## copper chromium selenophosphate (space group C2/c)
r2SCAN+rVV10 results
remark: the magnetic order is undecided
largest atomic moment: 2.92 μB
magnetisation: 0.00 T
lead of parallel spins over the best other order: 0.0 meV per magnetic atom

## NiGeO3 (space group R-3)
r2SCAN+U results
shear modulus: 106 GPa
Young's modulus: 273 GPa

## Y4Ga2O (space group I4/mmm)
DFT-r2SCAN results
share of the equilibrium shape on {001}: 21.3 %

## TiNiAs2 (space group P-3m1)
DFT-r2SCAN results
volume: 16 Å³ per atom

## CuMn6(P3O10)(P2O7)2 (space group P21/m)
r2SCAN+U results
shear modulus: 25 GPa
Young's modulus: 70 GPa

## SmYCo4 (space group F-43m)
DFT-r2SCAN results
remark: 4f levels left out
calculated band gap: 0.0 eV

## CaYO2(O2) (space group Cm), (010) slab
HSE06, as a correction to r2SCAN results
remark: a learned potential puts a cut that couldn't be used 0.30 J/m² lower
electron affinity by HSE06: 3.94 eV
ionisation energy by HSE06: 6.07 eV

## α-silicon nitride (10-11) surface
DFT-r2SCAN results
remark: may be polar
surface energy: 3.0 J/m²
measured: Si3N4 (phase not stated): mean surface energy = 1.8 J/m² (clean powder surface)